r²SCAN+rVV10 gives an O atom (in ClMoO2; bonded to Mo, and to Y of the surface) of reacted MoO2Cl2 (split into ClMoO2 (on O and Y) and Cl (on Y)) on hydroxylated bixbyite Y2O3(111) substrate with 3.1 × 10¹⁴ bridging OH groups/cm² (coverage 0.52 × 10¹⁴ cm⁻²) (remark: other products may be lower) a bond length d(O-Mo) of 1.75 Å, an adsorbate–substrate bond distance d(O–Y) of 2.50 Å and a height above the topmost non-hydrogen atom of the adsorbate-free surface of 1.1 Å.